First-principles data

DD-PBE0 on HSE06 geometries run on HfO2 in Pca2_1, oxygen-site vacancy neighboring a zirconium substitutional on hafnium, charge +1, spin 1/2, on the O site with 3 Hf at a mean 2.10 Å, about C1 symmetry, nucleus: Hf with 7 O at 2.04 to 2.26 Å, 6.43 Å from the atom with the most spin (remark: the electron may be partly the host's own; the isotropic part lacks core polarization) finished: ¹⁷⁷Hf Fermi contact hyperfine interaction = 15.6 MHz, ¹⁷⁷Hf anisotropic hyperfine parameter b (A∥ = a + 2b) = 0.56 MHz
rev-vdW-DF2//r2SCAN+rVV10 run on β-Si3N4(0001) with surface densities of 6.0 NH2/nm² and 6.0 NH/nm², etch step (*N)2(*NH)SiF + HF(g) → (*N)(*NH)SiF2 + *NH (HF breaking the Si-N back bond (to *N)), surface area of 1.50 nm² per cell (remark: r2SCAN+rVV10 missed its lab check on barriers) finished: barrier height measured from the adsorbed state = 1.32 eV, saddle-point energy relative to the separated reactants = 0.58 eV, reverse activation energy = 0.35 eV
optB88-vdW//rev-vdW-DF2 run on Ir(cod)Cp adsorbed on Ir(100), cod: 1,5-cyclooctadiene (remark: the same calculation in rev-vdW-DF2 missed its lab check on binding energies) finished: ΔG_ads (harmonic approximation, 200 °C, 10 Pa) = -0.38 eV, ΔG_ads (harmonic approximation, 300 °C, 10 Pa) = -0.10 eV, ΔG_ads (harmonic approximation, 400 °C, 10 Pa) = 0.17 eV
r2SCAN on HSE06 geometries run on rock-salt MgO, scandium substitutional on magnesium neighboring a gallium substitutional on magnesium, charge -1, spin 1/2, about C2v symmetry, nucleus: O with 5 Mg at 2.03 to 2.13 Å and 1 Sc at 2.20 Å, 2.2 Å from the atom with the most spin, mean of 2 alike (remark: in a test radical the isotropic part was over 25% off the all-electron value) finished: ¹⁷O A_iso = -7.71 MHz, anisotropic ¹⁷O hyperfine coupling constant b (A∥ = a + 2b) = -4.69 MHz
DFT (r2SCAN) run on interstitial H in amorphous In-Ga-Sn-Zn oxide (In:Ga:Sn:Zn = 2:1:1:2), site mean (remark: a learned potential made the glass; not checked against measurements; the RPA puts such levels lower in energy; some of its traps are shallow in r2SCAN, and may ionise in a larger cell) finished: charge-state transition level (+1/-1) under the CBM = -1.01 eV, E_c − E(+1/-1), both charge states taken after any downhill hop = -1.03 eV
hybrid DFT (HSE06) run on interstitial H near the interface of SiO2 on Si(001) under 1.5% biaxial compression, 5.7 Å into the amorphous SiO2 from interface 1, bonded to 1 O at charge +1, bonded to 1 Si at charge -1, Fermi level at the VBM of Si, against H2 molecules (remark: one site in one model; its depth differs with its charge; not checked against measurements) finished: E_form(q = -1) = 2.72 eV
ωB97M-V//ωB97X-D3(BJ) run on gas-phase dissociation VCl3(OtBu) → VCl3 + OtBu (remark: not checked against measurements) finished: bond dissociation energy at 0 K = 3.26 eV
PW6B95-D3(BJ)//ωB97X-D3(BJ) (ωB97X-V for some structures) run on gas-phase silyl group transfer between ReCl5 and Si2H6 producing Re(SiH3)Cl4 and SiH3Cl (remark: not checked against measurements; a lower saddle may exist; part of the path wasn't followed, so the barrier may be higher; strong spin-orbit coupling is left out) finished: activation enthalpy ΔH‡ at 298 K relative to the separated reactants, triplet path = 66.6 kJ mol⁻¹
ωB97X-D3(BJ) run on saddle point for the gas-phase Ta(CH3O)2I3 + CH3OH → Ta(CH3O)3I2 + HI protonolysis reaction, via the spin-singlet route finished: modulus of the imaginary frequency ω‡ = 40 cm-1, Hirshfeld group charge Q of the atoms originating from the first reactant = -0.09 e
r2SCAN+rVV10 run on one Ne atom + pristine 1L-MoTe2 (1H phase, no substrate), at its equilibrium site within the opening finished: largest antiparallel local magnetic moment (magnitude, within the PAW sphere) = 0.69 Bohr magnetons, largest absolute atomic moment inside the PAW augmentation sphere = 0.69 Bohr magnetons
hybrid DFT (HSE06) run on Y–Ge co-doped polar o-phase HfO2 (Pca2_1) with Y on 12.5% and Ge on 6.25% of cation sites, compensated by vacancies on 3.12% of O sites, zero pressure, one Hf26Y4Ge2O62 SQS (remark: not checked against measurements) finished: one third of the trace of the optical dielectric tensor = 4.24
r2SCAN+rVV10 run on polar orthorhombic (Pca21) HfO2 with Y on 12.5% of the cation sites and compensating vacancies on 3.12% of the O sites, (001) film at 0% biaxial strain, one quasi-random Hf28Y4O62 cell, uniform polarization reversal through the tetragonal structure (remark: not checked against measurements; the tetragonal structure is distorted) finished: energy barrier for polarization reversal = 40.4 meV per formula unit, energy of the switched state referenced to the as-built state, dopants staying on the same sites = 36.9 meV per formula unit, c-axis spontaneous polarization, half the polarization change on switching = 37.5 μC cm⁻²
LAK on r2SCAN geometries run on amorphous In-Ga-Zn oxide (In:Ga:Zn = 1:4:1), Zn atom (bonded to 4 O; to 5 O without the defect; 3.74 Å from the defect) at an O vacancy (charge +2; the missing O was bonded to 2 Ga and 1 Zn; nearest metals Ga at 2.0 Å, Ga at 2.3 Å, Ga at 2.6 Å, Zn at 2.7 Å and In at 3.4 Å) (remark: such values missed their lab check; a learned potential made the glass; includes a lasting rearrangement of the glass) finished: ⁶⁷Zn quadrupole coupling C_Q (eQV_zz/h) = 20.8 MHz
r2SCAN molecular dynamics run on BN, lattice B atom given an initial recoil energy, hexagonal BN structure, bonded to 3 N, 192-atom cell at 0 K, at r2SCAN+rVV10's lattice, kicked about 3° off [10-10], 59° from pointing at a bonded neighbour, on a line that passes 0.1 Å from the N atom 2.9 Å ahead (remark: not checked against measurements) finished: total formation energy of the relaxed defects left by a recoil of 67.5 eV = 9.34 eV, total formation energy of the relaxed defects left by a recoil of 74 eV = 17.59 eV
HSE06 on r2SCAN geometries run on amorphous In-Zn-O with In:Zn = 1:2, O atom (bonded to 2 In and 2 Zn at 1.89 to 2.30 Å), defect-free, melt-quenched sample 7 (remark: such values missed their lab check; a learned potential made the glass) finished: nuclear quadrupole coupling constant C_Q of ¹⁷O = -2.14 MHz
r2SCAN on HSE06 geometries run on alpha-Al2O3 in R-3c, Hf on Al's site next to Si on Al's site, charge -1, spin 1/2, about C3 symmetry, nucleus: Al with 6 O at 1.85 to 1.98 Å, 4.69 Å from the atom with the most spin, mean of 3 alike (remark: this charge is never the stable one; the isotropic part lacks core polarization) finished: ²⁷Al isotropic hyperfine coupling constant = 8.63 MHz, ²⁷Al dipolar hyperfine coupling b (A_∥ = a_iso + 2b) = 0.47 MHz
HISS + one-dimensional multiphonon theory with HSE06 coupling run on ZnGaInO4 in P2/m, gallium-site vacancy neighboring a hafnium substitutional on indium, cation-ordered structure, In site coordinated by 6 O, average distance 2.19 Å, total magnetic moment 1 μB for q = -1 and 0 μB for q = -2 (remark: from an extrapolated curve; such values missed their lab check badly, and real capture can be far faster) finished: hole capture cross section by direct multiphonon emission at room temperature for the defect in charge state -2 = 4.8e-15 cm²
hybrid DFT (HSE06) run on O interstitial (O_i) near the interface, o-Hf0.5Zr0.5O2(100) on a-SiO2, in a-SiO2, 1.3 Å from interface 1, nearest neighbours 1 O + 1 Si (q = 0) and 1 Hf + 1 Si (q = -2) (remark: one site in one model) finished: net spin magnetic moment in charge state -2 = 0.00 Bohr magnetons, nearest-neighbour distance of the O atom (O–Si), q = -2 = 1.592 Å, IAO charge of the O atom, charge state -2 = -0.89 e
transition-state theory with Eckart tunneling on CCSD(T)//ωB97X-D3(BJ) run on protolytic elimination of CH4 from SiI2(CH3)2 + HI to form SiI3CH3 in the gas phase (remark: the same calculation in ωB97M-V missed its lab check on rates; its basis overbinds saddles with such heavy atoms, so the barrier is probably too low) finished: log10(k_∞/cm³ molecule⁻¹ s⁻¹) at 100 °C = -41.0, log10(k_∞/cm³ molecule⁻¹ s⁻¹) at 200 °C = -35.2, log10(k_∞/cm³ molecule⁻¹ s⁻¹) at 300 °C = -31.4, log10(k_∞/cm³ molecule⁻¹ s⁻¹) at 400 °C = -28.7
r2SCAN+rVV10 run on fivefold-coordinated site on FeF3(01-12), reaction Fe* + 3 F* + 2 SiCl4(g) → Fe vacancy + FeFCl2(g) + 2 SiFCl3(g) at a top Fe atom (originally bonded to 5 F), surface area of 1.33 nm² per cell (remark: this method missed its lab check on which materials etch) finished: ΔE_rxn per atom removed (overall reaction) = 3.17 eV
PBE0-D3(BJ) on r2SCAN+rVV10 geometries run on glassy Zr2Al2O7, reaction Zr-O + HBr → Zr-Br + H-O of one molecule with one Zr-O bond, at one 2.15 Å bond chosen for a low-lying TS, where the attacked Zr has 7 O neighbors and the leaving O has 2 Al and 1 Zr, at 103° and 129° to the bond (remark: a learned potential made the glass) finished: calculated Γ-point band gap of the cell before the molecule is introduced = 5.81 eV
G0W0@ωB97X-D3(BJ)//ωB97X-D3(BJ) run on gaseous RhCl(PF3), name: chloro(trifluorophosphine)rhodium (remark: not checked against measurements; a ground state's spin is unsure) finished: E_B of occupied level 1 (numbered from the HOMO, degenerate levels grouped) = 9.8 eV, E_B of occupied level 2 (numbered from the HOMO, degenerate levels grouped) = 10.1 eV, E_B of occupied level 3 (numbered from the HOMO, degenerate levels grouped) = 10.3 eV, E_B of occupied level 4 (numbered from the HOMO, degenerate levels grouped) = 10.7 eV, E_B of occupied level 5 (numbered from the HOMO, degenerate levels grouped) = 11.4 eV, E_B of occupied level 6 (numbered from the HOMO, degenerate levels grouped) = 11.7 eV
HSE06 ΔSCF on r2SCAN+rVV10 geometries run on dried a-SiO2 with strained, exposed Si atoms and 1.4 free OH groups per nm², surface Si atom (bonded to 4 O, and to N of the adsorbate; 1.0 Å below the adsorbate-free surface's top heavy atom) beside intact adsorbed ZrCp(NMe2)3, θ = 0.69 nm⁻² (remark: its lab check passed, but had no case like this; one small patch, and a learned potential made the glass; the surface is metastable, as it has a lower form; partly dissociated, with a bond stretched by over 18%; at best metastable, as a reacted form is lower) finished: Si 2p3/2 binding energy (referenced to the vacuum level of the adsorbate-free surface, calibrated to one measured line) = 108.55 eV, Si 2p3/2 binding energy shift relative to the substrate peak = -0.30 eV
r2SCAN with a full core hole run on amorphous phase of In-Ga-Zn-O with 10:1:1 cation stoichiometry, O atom (neighbours In at 2.08 Å (which has 3 O), In at 2.12 Å (5 O), In at 2.26 Å (5 O), In at 2.52 Å (6 O); 2.87 Å from the defect) at an O vacancy (charge 0; the missing O was bonded to 4 In; nearest metals In at 1.4 Å, In at 2.1 Å, In at 2.2 Å, In at 2.5 Å and In at 3.8 Å) (remark: such values missed their lab check; a learned potential made the glass; it may ionize in a larger cell) finished: defect-induced shift of the same atom's O K-edge onset = -0.84 eV, defect-induced shift of the same atom's O K-edge absorption centroid = -0.24 eV